| formula | case | theory | remark | result |
|---|---|---|---|---|
| gaseous InH2(iPr)⁻ | doublet, anion of: dihydrido(isopropyl)indium | ωB97X-D3(BJ) | - | Hirshfeld charge on the In atom -0.11 e; Hirshfeld charge on each lone H on the central In -0.24 e; Hirshfeld charge on the isopropyl ligand -0.42 e; Hirshfeld spin population on the In atom 0.78; Hirshfeld spin population on each lone H on the central In 0.05; Hirshfeld spin population on the isopropyl ligand 0.12 |
| amorphous Si36F8O68 representing fluorosilicate glass (SiOF) with 7 at.% F | reaction Si-O + NH3 → Si-NH2 + H-O of one molecule with one Si-O bond, attack on Si bonded to 4 O, cleaving one typical 1.62 Å bond to O that bridges 2 Si at 142° | r2SCAN+rVV10 | this method missed its lab check on reaction energies; the glass is a bond-switching model | free energy of reaction (each gas at 1 bar, 25 °C) 1.37 eV; free energy of reaction (each gas at 1 bar, 400 °C) 1.98 eV; free energy of reaction (each gas at 1 bar, 900 °C) 2.74 eV |